Calculated properties

LiGaMo2O8 (P-1); HSE06; computed lowest direct bandgap: 5.093 eV
chalcopyrite ZnGeAs2, (110) plane strained biaxially by -0.5%; HSE06@PBE; computed lowest direct bandgap: 0.950 eV; vs measured: unstrained ZnGeAs2 (I-42d): band gap 1.15 eV